Relaxed structures from a DFT study of the reaction InMe3 → InMe2* + Me* (dissociative adsorption) on Ru(0001), with a quarter layer of O in hcp hollows (2×2)

They can include metastable forms and reference structures, such as a clean host or a free molecule. Learned potentials proposed many of the starting structures, and made any amorphous part.

A slab (C3H9InO4Ru64), relaxed in r2SCAN+rVV10 with the first 32 atoms held:
81
Lattice="10.788 0 0 -5.394 9.3427 0 0 0 25" pbc="T T F"
Ru 0 1.557 6
Ru 2.697 1.557 6
Ru 5.394 1.557 6
Ru 8.091 1.557 6
Ru -1.348 3.893 6
Ru 1.349 3.893 6
Ru 4.046 3.893 6
Ru 6.743 3.893 6
Ru -2.697 6.229 6
Ru 0 6.229 6
Ru 2.697 6.229 6
Ru 5.394 6.229 6
Ru -4.045 8.564 6
Ru -1.348 8.564 6
Ru 1.349 8.564 6
Ru 4.046 8.564 6
Ru 1.349 0.779 8.126
Ru 4.045 0.779 8.126
Ru 6.743 0.779 8.126
Ru 9.44 0.779 8.126
Ru 0 3.114 8.126
Ru 2.697 3.114 8.126
Ru 5.394 3.114 8.126
Ru 8.091 3.114 8.126
Ru -1.348 5.45 8.126
Ru 1.349 5.45 8.126
Ru 4.046 5.45 8.126
Ru 6.743 5.45 8.126
Ru -2.697 7.786 8.126
Ru 0 7.786 8.126
Ru 2.697 7.786 8.126
Ru 5.394 7.786 8.126
Ru -0.009 1.553 10.231
Ru 5.397 1.555 10.221
Ru -2.701 6.232 10.22
Ru 2.701 6.234 10.223
Ru 2.704 1.534 10.269
Ru 8.096 1.54 10.272
Ru -1.326 3.906 10.263
Ru 1.329 3.911 10.263
Ru 4.069 3.909 10.275
Ru 6.72 3.908 10.266
Ru 0 6.2 10.258
Ru 5.399 6.214 10.281
Ru -4.033 8.568 10.29
Ru -1.375 8.579 10.261
Ru 1.365 8.582 10.257
Ru 4.036 8.581 10.26
Ru 6.804 0.729 12.348
Ru 2.701 3.115 12.268
Ru 8.092 3.116 12.269
Ru 0.007 3.227 12.349
Ru -0.011 7.784 12.257
Ru 2.651 7.839 12.328
Ru 1.456 0.746 12.355
Ru 3.972 0.731 12.371
Ru 9.368 0.724 12.446
Ru 5.398 3.207 12.366
Ru -1.259 5.397 12.354
Ru 1.26 5.399 12.358
Ru 4.129 5.397 12.371
Ru 6.677 5.405 12.361
Ru 5.38 7.808 12.415
Ru -2.693 7.864 12.367
O 0.094 1.648 13.486
O 5.395 1.567 13.498
O 2.678 6.189 13.494
O -2.631 6.176 13.584
H 9.046 0.072 14.246
C 4.465 8.595 14.268
H 3.902 7.812 14.787
H 5.171 9.094 14.942
In 6.608 7.043 15.015
H 2.05 0.261 15.534
H 4.522 5.368 15.541
H 6.035 4.447 15.571
H -1.963 8.498 15.607
C 5.555 5.372 15.891
C -3.006 8.633 15.898
H 5.577 5.44 16.98
H -3.087 8.6 16.985

A slab (C3H9InO4Ru64), relaxed in r2SCAN+rVV10 with the first 32 atoms held:
81
Lattice="10.788 0 0 -5.394 9.3427 0 0 0 25" pbc="T T F"
Ru 0 1.557 6
Ru 2.697 1.557 6
Ru 5.394 1.557 6
Ru 8.091 1.557 6
Ru -1.348 3.893 6
Ru 1.349 3.893 6
Ru 4.046 3.893 6
Ru 6.743 3.893 6
Ru -2.697 6.229 6
Ru 0 6.229 6
Ru 2.697 6.229 6
Ru 5.394 6.229 6
Ru -4.045 8.564 6
Ru -1.348 8.564 6
Ru 1.349 8.564 6
Ru 4.046 8.564 6
Ru 1.349 0.779 8.126
Ru 4.045 0.779 8.126
Ru 6.743 0.779 8.126
Ru 9.44 0.779 8.126
Ru 0 3.114 8.126
Ru 2.697 3.114 8.126
Ru 5.394 3.114 8.126
Ru 8.091 3.114 8.126
Ru -1.348 5.45 8.126
Ru 1.349 5.45 8.126
Ru 4.046 5.45 8.126
Ru 6.743 5.45 8.126
Ru -2.697 7.786 8.126
Ru 0 7.786 8.126
Ru 2.697 7.786 8.126
Ru 5.394 7.786 8.126
Ru -0.008 1.563 10.21
Ru 5.391 1.562 10.213
Ru -2.703 6.228 10.212
Ru 2.693 6.231 10.22
Ru 2.695 1.533 10.281
Ru 8.087 1.528 10.275
Ru -1.326 3.911 10.274
Ru 1.324 3.91 10.284
Ru 4.064 3.911 10.288
Ru 6.713 3.91 10.278
Ru -0.002 6.201 10.28
Ru 5.388 6.203 10.288
Ru -4.025 8.578 10.281
Ru -1.373 8.579 10.28
Ru 1.372 8.58 10.28
Ru 4.019 8.577 10.285
Ru 1.411 0.741 12.347
Ru 2.692 3.11 12.306
Ru 8.088 3.116 12.271
Ru -0.001 7.786 12.284
Ru 5.397 7.792 12.308
Ru 3.975 0.734 12.36
Ru 6.82 0.736 12.367
Ru 9.348 0.74 12.362
Ru -0.013 3.217 12.361
Ru 5.397 3.209 12.369
Ru -1.275 5.406 12.366
Ru 1.264 5.411 12.372
Ru 4.119 5.405 12.375
Ru 6.662 5.398 12.367
Ru -2.69 7.871 12.358
Ru 2.691 7.879 12.373
O -0.028 1.58 13.482
O 5.405 1.565 13.497
O -2.705 6.215 13.495
O 2.693 6.231 13.503
H 2.195 2.782 14.444
H 5.858 7.602 14.423
In 2.576 0.033 15.003
H -0.149 8.685 15.149
C -4.78 8.353 15.236
H 5.188 9.069 15.234
C 2.708 2.237 15.268
H 3.758 2.527 15.307
H -1.146 7.213 15.38
C -1.032 8.266 15.639
H 5.977 7.752 16.149
H 2.197 2.571 16.175
H -0.903 8.361 16.719

A slab (C3H9InO4Ru64), relaxed in r2SCAN+rVV10 with the first 32 atoms held:
81
Lattice="10.788 0 0 -5.394 9.3427 0 0 0 25" pbc="T T F"
Ru 0 1.557 6
Ru 2.697 1.557 6
Ru 5.394 1.557 6
Ru 8.091 1.557 6
Ru -1.348 3.893 6
Ru 1.349 3.893 6
Ru 4.046 3.893 6
Ru 6.743 3.893 6
Ru -2.697 6.229 6
Ru 0 6.229 6
Ru 2.697 6.229 6
Ru 5.394 6.229 6
Ru -4.045 8.564 6
Ru -1.348 8.564 6
Ru 1.349 8.564 6
Ru 4.046 8.564 6
Ru 1.349 0.779 8.126
Ru 4.045 0.779 8.126
Ru 6.743 0.779 8.126
Ru 9.44 0.779 8.126
Ru 0 3.114 8.126
Ru 2.697 3.114 8.126
Ru 5.394 3.114 8.126
Ru 8.091 3.114 8.126
Ru -1.348 5.45 8.126
Ru 1.349 5.45 8.126
Ru 4.046 5.45 8.126
Ru 6.743 5.45 8.126
Ru -2.697 7.786 8.126
Ru 0 7.786 8.126
Ru 2.697 7.786 8.126
Ru 5.394 7.786 8.126
Ru -0.007 1.559 10.217
Ru 5.391 1.559 10.217
Ru -2.702 6.23 10.215
Ru 2.692 6.233 10.22
Ru 2.693 1.532 10.276
Ru 8.087 1.527 10.284
Ru -1.325 3.908 10.271
Ru 1.322 3.91 10.278
Ru 4.068 3.911 10.278
Ru 6.714 3.907 10.271
Ru -0.001 6.204 10.281
Ru 5.388 6.204 10.281
Ru -4.029 8.582 10.273
Ru -1.372 8.58 10.273
Ru 1.369 8.579 10.292
Ru 4.019 8.577 10.292
Ru 2.694 3.118 12.273
Ru 8.088 3.12 12.271
Ru -0.016 7.788 12.31
Ru 5.402 7.788 12.311
Ru -2.7 7.884 12.331
Ru 1.429 0.745 12.36
Ru 3.956 0.744 12.36
Ru 6.819 0.741 12.374
Ru 9.353 0.74 12.374
Ru -0.004 3.208 12.37
Ru 5.391 3.208 12.37
Ru -1.269 5.39 12.353
Ru 1.269 5.401 12.372
Ru 4.117 5.402 12.371
Ru 6.655 5.389 12.354
Ru 2.693 7.879 12.377
O 0.002 1.564 13.496
O 5.381 1.564 13.496
O -2.702 6.213 13.517
O 2.693 6.226 13.501
H -0.409 7.328 14.391
H 5.789 7.313 14.374
H -4.573 8.987 14.968
H -0.847 8.994 14.989
C 6.13 7.936 15.24
C -0.762 7.942 15.257
In -2.709 6.975 15.682
H -0.003 7.827 16.033
H 5.362 7.821 16.007
H -1.821 4.508 16.435
H 7.19 4.5 16.397
C -2.718 5.066 16.707
H -2.741 5.182 17.791

A slab (C3H9InO4Ru64), relaxed in r2SCAN+rVV10 with the first 32 atoms held:
81
Lattice="10.788 0 0 -5.394 9.3427 0 0 0 25" pbc="T T F"
Ru 0 1.557 6
Ru 2.697 1.557 6
Ru 5.394 1.557 6
Ru 8.091 1.557 6
Ru -1.348 3.893 6
Ru 1.348 3.893 6
Ru 4.045 3.893 6
Ru 6.743 3.893 6
Ru -2.697 6.228 6
Ru 0 6.228 6
Ru 2.697 6.228 6
Ru 5.394 6.228 6
Ru -4.045 8.564 6
Ru -1.348 8.564 6
Ru 1.348 8.564 6
Ru 4.045 8.564 6
Ru 1.348 0.779 8.126
Ru 4.045 0.779 8.126
Ru 6.743 0.779 8.126
Ru 9.44 0.779 8.126
Ru 0 3.114 8.126
Ru 2.697 3.114 8.126
Ru 5.394 3.114 8.126
Ru 8.091 3.114 8.126
Ru -1.348 5.45 8.126
Ru 1.348 5.45 8.126
Ru 4.045 5.45 8.126
Ru 6.743 5.45 8.126
Ru -2.697 7.786 8.126
Ru 0 7.786 8.126
Ru 2.697 7.786 8.126
Ru 5.394 7.786 8.126
Ru -0.005 1.561 10.219
Ru 5.392 1.56 10.216
Ru -2.7 6.23 10.219
Ru 2.69 6.232 10.218
Ru 2.695 1.531 10.278
Ru 8.089 1.53 10.282
Ru -1.326 3.911 10.276
Ru 1.32 3.908 10.279
Ru 4.067 3.907 10.277
Ru 6.716 3.906 10.273
Ru -0.004 6.199 10.275
Ru 5.388 6.205 10.272
Ru -4.027 8.58 10.275
Ru -1.371 8.582 10.27
Ru 1.372 8.581 10.281
Ru 4.02 8.578 10.283
Ru 2.693 3.116 12.275
Ru 8.088 3.122 12.277
Ru 6.665 5.395 12.349
Ru -0.006 7.785 12.274
Ru 5.393 7.788 12.314
Ru -2.678 7.881 12.345
Ru 1.433 0.747 12.362
Ru 3.964 0.735 12.37
Ru 6.819 0.735 12.374
Ru 9.354 0.74 12.371
Ru -0.005 3.211 12.375
Ru 5.392 3.21 12.37
Ru -1.274 5.407 12.377
Ru 1.26 5.405 12.373
Ru 4.116 5.394 12.357
Ru 2.685 7.879 12.371
O 0.005 1.562 13.495
O 5.387 1.564 13.496
O 2.693 6.221 13.493
O -2.715 6.242 13.56
H -4.524 8.022 14.09
H 4.91 6.783 14.61
C 5.582 7.599 14.87
H 5.073 8.416 15.377
H 6.08 4.124 15.601
H 7.83 3.853 15.714
H -1.851 8.748 15.691
In -3.414 6.525 15.778
C 6.992 4.425 16.12
H -0.858 7.368 16.204
C -1.818 7.869 16.336
H 6.893 4.188 17.179
H -1.902 8.193 17.374

A slab (C3H9InO4Ru64), relaxed in r2SCAN+rVV10 with the first 32 atoms held:
81
Lattice="10.788 0 0 -5.394 9.3427 0 0 0 25" pbc="T T F"
Ru 0 1.557 6
Ru 2.697 1.557 6
Ru 5.394 1.557 6
Ru 8.091 1.557 6
Ru -1.348 3.893 6
Ru 1.349 3.893 6
Ru 4.046 3.893 6
Ru 6.743 3.893 6
Ru -2.697 6.229 6
Ru 0 6.229 6
Ru 2.697 6.229 6
Ru 5.394 6.229 6
Ru -4.045 8.564 6
Ru -1.348 8.564 6
Ru 1.349 8.564 6
Ru 4.046 8.564 6
Ru 1.349 0.779 8.126
Ru 4.045 0.779 8.126
Ru 6.743 0.779 8.126
Ru 9.44 0.779 8.126
Ru 0 3.114 8.126
Ru 2.697 3.114 8.126
Ru 5.394 3.114 8.126
Ru 8.091 3.114 8.126
Ru -1.348 5.45 8.126
Ru 1.349 5.45 8.126
Ru 4.046 5.45 8.126
Ru 6.743 5.45 8.126
Ru -2.697 7.786 8.126
Ru 0 7.786 8.126
Ru 2.697 7.786 8.126
Ru 5.394 7.786 8.126
Ru -0.008 1.562 10.208
Ru 5.394 1.562 10.207
Ru -2.702 6.227 10.211
Ru 2.692 6.228 10.218
Ru 2.694 1.538 10.268
Ru 8.088 1.539 10.283
Ru -1.331 3.902 10.28
Ru 1.326 3.905 10.276
Ru 4.064 3.906 10.277
Ru 6.721 3.902 10.28
Ru -0.003 6.215 10.274
Ru 5.392 6.215 10.275
Ru -4.031 8.574 10.256
Ru -1.368 8.574 10.258
Ru 1.358 8.573 10.279
Ru 4.031 8.572 10.279
Ru 2.694 3.111 12.285
Ru 8.088 3.117 12.283
Ru -0.002 7.784 12.337
Ru 5.388 7.784 12.338
Ru 6.821 0.739 12.361
Ru 9.353 0.739 12.362
Ru 1.376 0.772 12.354
Ru 4.008 0.77 12.354
Ru -0.001 3.207 12.37
Ru 5.39 3.206 12.37
Ru -1.28 5.403 12.362
Ru 1.263 5.392 12.359
Ru 4.124 5.392 12.359
Ru 6.668 5.402 12.363
Ru -2.7 7.836 12.357
Ru 2.694 7.877 12.359
O -0.06 1.584 13.529
O 5.445 1.583 13.528
O -2.7 6.185 13.524
O 2.693 6.21 13.474
C 0.106 7.721 14.474
C 5.279 7.718 14.475
In 2.69 0.052 14.62
H 1.001 7.197 14.818
H 4.378 7.205 14.817
H -0.767 7.193 14.874
H 6.146 7.179 14.872
H 0.142 8.742 14.87
H 5.255 8.739 14.874
C -2.703 9.324 16.753
H 3.667 0.293 17.118
H 1.917 0.646 17.134
H -2.908 8.3 17.061

A slab (C3H9InO4Ru64), relaxed in r2SCAN+rVV10 with the first 32 atoms held:
81
Lattice="10.788 0 0 -5.394 9.3427 0 0 0 25" pbc="T T F"
Ru 0 1.557 6
Ru 2.697 1.557 6
Ru 5.394 1.557 6
Ru 8.091 1.557 6
Ru -1.348 3.893 6
Ru 1.349 3.893 6
Ru 4.046 3.893 6
Ru 6.743 3.893 6
Ru -2.697 6.229 6
Ru 0 6.229 6
Ru 2.697 6.229 6
Ru 5.394 6.229 6
Ru -4.045 8.564 6
Ru -1.348 8.564 6
Ru 1.349 8.564 6
Ru 4.046 8.564 6
Ru 1.349 0.779 8.126
Ru 4.045 0.779 8.126
Ru 6.743 0.779 8.126
Ru 9.44 0.779 8.126
Ru 0 3.114 8.126
Ru 2.697 3.114 8.126
Ru 5.394 3.114 8.126
Ru 8.091 3.114 8.126
Ru -1.348 5.45 8.126
Ru 1.349 5.45 8.126
Ru 4.046 5.45 8.126
Ru 6.743 5.45 8.126
Ru -2.697 7.786 8.126
Ru 0 7.786 8.126
Ru 2.697 7.786 8.126
Ru 5.394 7.786 8.126
Ru -0.008 1.562 10.209
Ru 5.394 1.563 10.207
Ru -2.702 6.228 10.21
Ru 2.692 6.228 10.218
Ru 2.694 1.538 10.268
Ru 8.088 1.539 10.283
Ru -1.331 3.902 10.28
Ru 1.326 3.906 10.276
Ru 4.063 3.906 10.276
Ru 6.721 3.903 10.28
Ru -0.003 6.214 10.275
Ru 5.392 6.215 10.275
Ru -4.032 8.574 10.256
Ru -1.367 8.574 10.257
Ru 1.357 8.573 10.279
Ru 4.032 8.573 10.279
Ru 2.694 3.111 12.284
Ru 8.088 3.117 12.284
Ru -0.002 7.783 12.338
Ru 5.388 7.784 12.338
Ru 6.821 0.74 12.361
Ru 9.355 0.741 12.362
Ru 1.377 0.772 12.354
Ru 4.01 0.771 12.354
Ru -0.001 3.209 12.37
Ru 5.39 3.209 12.37
Ru -1.28 5.404 12.362
Ru 1.265 5.393 12.359
Ru 4.124 5.394 12.359
Ru 6.669 5.404 12.363
Ru -2.699 7.838 12.356
Ru 2.694 7.88 12.359
O -0.058 1.586 13.529
O 5.446 1.586 13.528
O -2.699 6.187 13.525
O 2.695 6.213 13.474
C 0.109 7.724 14.475
C 5.278 7.722 14.476
In 2.695 0.048 14.62
H 1.004 7.201 14.819
H 4.375 7.212 14.818
H -0.763 7.197 14.877
H 6.143 7.18 14.873
H 0.146 8.746 14.868
H 5.258 8.743 14.873
C -2.705 9.32 16.752
H 3.639 0.354 17.125
H 1.869 0.587 17.127
H -2.842 8.284 17.059

A slab (C3H9InO4Ru64), relaxed in r2SCAN+rVV10 with the first 32 atoms held:
81
Lattice="10.788 0 0 -5.394 9.3427 0 0 0 25" pbc="T T F"
Ru 0 1.557 6
Ru 2.697 1.557 6
Ru 5.394 1.557 6
Ru 8.091 1.557 6
Ru -1.348 3.893 6
Ru 1.349 3.893 6
Ru 4.046 3.893 6
Ru 6.743 3.893 6
Ru -2.697 6.229 6
Ru 0 6.229 6
Ru 2.697 6.229 6
Ru 5.394 6.229 6
Ru -4.045 8.564 6
Ru -1.348 8.564 6
Ru 1.349 8.564 6
Ru 4.046 8.564 6
Ru 1.349 0.779 8.126
Ru 4.045 0.779 8.126
Ru 6.743 0.779 8.126
Ru 9.44 0.779 8.126
Ru 0 3.114 8.126
Ru 2.697 3.114 8.126
Ru 5.394 3.114 8.126
Ru 8.091 3.114 8.126
Ru -1.348 5.45 8.126
Ru 1.349 5.45 8.126
Ru 4.046 5.45 8.126
Ru 6.743 5.45 8.126
Ru -2.697 7.786 8.126
Ru 0 7.786 8.126
Ru 2.697 7.786 8.126
Ru 5.394 7.786 8.126
Ru -0.005 1.558 10.212
Ru 5.387 1.559 10.215
Ru -2.703 6.231 10.213
Ru 2.695 6.233 10.208
Ru 2.699 1.536 10.276
Ru 8.085 1.545 10.278
Ru -1.335 3.903 10.253
Ru 1.329 3.904 10.266
Ru 4.06 3.9 10.279
Ru 6.727 3.899 10.278
Ru -0.003 6.208 10.265
Ru 5.389 6.215 10.277
Ru -4.037 8.572 10.273
Ru -1.368 8.579 10.276
Ru 1.359 8.578 10.279
Ru 4.028 8.572 10.278
Ru 2.686 3.117 12.286
Ru 8.084 3.114 12.338
Ru -0.006 7.78 12.286
Ru 5.392 7.789 12.331
Ru 1.428 0.743 12.359
Ru 3.955 0.73 12.366
Ru 6.813 0.726 12.363
Ru 9.357 0.737 12.358
Ru 0.007 3.168 12.361
Ru 5.38 3.209 12.363
Ru -1.304 5.434 12.361
Ru 1.318 5.436 12.358
Ru 4.119 5.397 12.36
Ru 6.662 5.405 12.358
Ru -2.69 7.878 12.361
Ru 2.684 7.883 12.361
O -0.01 1.516 13.512
O 5.373 1.551 13.485
O -2.741 6.246 13.512
O 2.741 6.259 13.519
C 7.972 3.047 14.473
C 5.398 7.79 14.457
In 0.047 4.703 14.621
H 7.077 2.524 14.815
H 4.507 7.275 14.822
H 6.289 7.275 14.823
H 5.399 8.818 14.824
H 8.846 2.518 14.869
H 7.94 4.069 14.868
C 0.012 4.676 16.756
H 0.807 4.025 17.116
H -0.955 4.297 17.081
H 0.163 5.687 17.13

A slab (C3H9InO4Ru64), relaxed in r2SCAN+rVV10 with the first 32 atoms held:
81
Lattice="10.788 0 0 -5.394 9.3427 0 0 0 25" pbc="T T F"
Ru 0 1.557 6
Ru 2.697 1.557 6
Ru 5.394 1.557 6
Ru 8.091 1.557 6
Ru -1.348 3.893 6
Ru 1.348 3.893 6
Ru 4.045 3.893 6
Ru 6.743 3.893 6
Ru -2.697 6.228 6
Ru 0 6.228 6
Ru 2.697 6.228 6
Ru 5.394 6.228 6
Ru -4.045 8.564 6
Ru -1.348 8.564 6
Ru 1.348 8.564 6
Ru 4.045 8.564 6
Ru 1.348 0.779 8.126
Ru 4.045 0.779 8.126
Ru 6.743 0.779 8.126
Ru 9.44 0.779 8.126
Ru 0 3.114 8.126
Ru 2.697 3.114 8.126
Ru 5.394 3.114 8.126
Ru 8.091 3.114 8.126
Ru -1.348 5.45 8.126
Ru 1.348 5.45 8.126
Ru 4.045 5.45 8.126
Ru 6.743 5.45 8.126
Ru -2.697 7.786 8.126
Ru 0 7.786 8.126
Ru 2.697 7.786 8.126
Ru 5.394 7.786 8.126
Ru -0.008 1.562 10.211
Ru 5.393 1.563 10.208
Ru -2.702 6.227 10.208
Ru 2.69 6.233 10.218
Ru 2.694 1.54 10.257
Ru 8.085 1.538 10.28
Ru -1.335 3.908 10.279
Ru 1.332 3.901 10.274
Ru 4.054 3.901 10.28
Ru 6.723 3.904 10.282
Ru -0.004 6.207 10.276
Ru 5.391 6.217 10.279
Ru -4.033 8.576 10.256
Ru -1.367 8.576 10.269
Ru 1.366 8.579 10.276
Ru 4.03 8.574 10.274
Ru 2.69 3.12 12.34
Ru 8.089 3.115 12.283
Ru -0.008 7.79 12.286
Ru 5.385 7.788 12.339
Ru 6.815 0.735 12.369
Ru 9.358 0.743 12.363
Ru 1.384 0.758 12.355
Ru 4.018 0.756 12.355
Ru -0.01 3.204 12.363
Ru 5.396 3.209 12.362
Ru -1.274 5.409 12.369
Ru 1.252 5.411 12.359
Ru 4.119 5.407 12.358
Ru 6.662 5.401 12.362
Ru -2.692 7.822 12.354
Ru 2.683 7.89 12.359
O -0.044 1.584 13.525
O 5.44 1.597 13.529
O -2.708 6.172 13.529
O 2.674 6.242 13.473
C 2.692 3.25 14.477
C 5.274 7.721 14.476
In -2.664 9.329 14.618
H 2.684 4.288 14.817
H 4.383 7.191 14.817
H 1.798 2.759 14.876
H 3.594 2.772 14.874
H 6.15 7.196 14.874
H 5.234 8.741 14.873
C 2.66 0.013 16.751
H 1.679 0.373 17.057
H 3.435 0.68 17.125
H -2.575 8.346 17.126
